Computed values

NaSrPd4 (Cmmm) by DFT-LDA -> shear modulus 34 GPa, Young's modulus 90 GPa
GeO(SO4) (C2/c, monoclinic) by r²SCAN -> volume 11.1 Å³ per atom
BaSrPdAl (P3m1, trigonal) by r²SCAN -> volume 38.0 Å³ per atom
Na2BeF4 (Fddd) by r²SCAN -> energy above competing phases 6 meV/atom
1.6 µm of GeSi, doped to 1e15 cm⁻³ by band-to-band tunnelling in the simulated diode, from HSE06-matched PBE bands (remark: an upper limit) -> log10 of the tunnelling current at breakdown -20 A/cm²
BaBi2 (Cmcm, orthorhombic) by r2SCAN+rVV10 -> formation energy -0.79 eV per atom
Th3Si2 (P4/mbm, tetragonal) by GGA-PBE -> formation energy -0.66 eV per atom [experimental value: formation enthalpy = -279.6 kJ/mol (298 K)]
Rb3PS4 (Pnma, orthorhombic) by r2SCAN+rVV10 -> net magnetic moment 0.00 μB per atom
H3CO-Si-Si(O)-H dimer structure (ε = +1.5%) by GGA-PBE -> strain and crowding energy 1.11 eV per dimer
TlHg2TaO6 (R-3) by r2SCAN+rVV10 -> volume 13.2 Å³ per atom
Zr3N4 (C2/m), species: Cr by r²SCAN -> energy given off on taking up solid Cr 0.87 eV per Cr atom, mass that the first step takes up as Cr 5.5 %
MgRh6Ge4 (P-6m2) by r²SCAN -> density 9.34 g/cm³, energy above competing phases 4 meV/atom, cohesive energy 5.09 eV/atom, states at Fermi level 0.38 per eV per atom
LiY2Os (Fm-3m, cubic) by r2SCAN+rVV10 -> computed band gap 0.00 eV
10-nm-thick Ca-doped Ga19In17N36 by drift-diffusion with HSE06 capture coefficients and radiative matrix elements -> log10 of the internal quantum efficiency at 10 A/cm² 1.88 %
TiN on nitride planes Al·Al·Al·Al·Al·Al·Al·Al·Ga on GaN at −2.4% strain, In in channel plane 3 by GGA-PBEsol (remark: planes in order from the GaN) -> sheet density 19.1 10¹²/cm², least buckling of a nitride plane 0.60 Å, depth of the electron gas 5.76 Å, subband splitting 1.18 eV
In2ZrI6 (P21/c, monoclinic) by r2SCAN+rVV10 -> computed band gap 1.42 eV
AlOCl (Pmmn, orthorhombic) by r2SCAN+rVV10 -> depth of the self-trapped hole's level 2.45 eV, hole self-trapping energy 0.77 eV
NaB5C (P4mm, tetragonal) by HSE -> computed band gap 1.92 eV
Th3In (Pm-3m) by GGA-PBE -> formation energy -0.17 eV per atom
as-grown Si:Ga (Ga concentration 10^19 cm⁻³, growth at 1200 °C) by VASP (PBEsol with hybrid band edges) -> log10 of the holes per cm³ 19.00, log10 of the solubility per cm³ 20.04, supersaturation -0.485 eV
ZrSBr (Pmmn, orthorhombic) by rev-vdW-DF2 -> volume 24.1 Å³ per atom
Zn2NF (Pna21, orthorhombic) by r²SCAN -> net magnetic moment 0.00 μB per atom
NC-terminated Si-face 3C-SiC(111) under −2.3% strain by GGA-PBEsol (remark: counted from the hydrogen-terminated face) -> added surface stress -2.83 N/m
calcite-type ScBO3 by BEEF-vdW -> density 3.34 g/cm³ [experimental value: density = 3.45 g/cm³ (calcite type)]
Na4Th3Te8 (R-3m) by r2SCAN+rVV10 -> net magnetic moment 0.00 μB per atom
Ta5Ni6Sn6 (Cm) by r²SCAN -> volume 18.3 Å³ per atom
Ba3Cu2H8 (R-3m) by r²SCAN -> volume 14.5 Å³ per atom
Si: the Si(001) surface with 1 As, 2 Cl and 2 H added, structure bedc85 by our DFT code (PBEsol) -> energy from the start -0.01 eV
Na3LuCl6 (P21/c, monoclinic) by HSE -> computed least direct gap 6.78 eV
LaNiIn (P-62m, hexagonal), compare: structure by DFT-LDA -> volume in LDA 20.80 Å³ per atom, formation energy in LDA -0.492 eV per atom
MgNb4Sn2Si (I4/mcm, tetragonal) by r²SCAN -> density 7.54 g/cm³, energy above competing phases 67 meV/atom, cohesive energy 5.16 eV/atom, states at Fermi level 0.56 per eV per atom
RaSrO2 (P63/mmc, hexagonal) by r²SCAN -> elongation of the equilibrium shape 1.12, flatness of the equilibrium shape 1, share of the equilibrium shape on its main form of face 51 %, mean surface energy of the equilibrium shape 0.77 J/m², formation energy of a 5 nm particle -2.602 eV per atom, sphericity of the equilibrium shape 0.96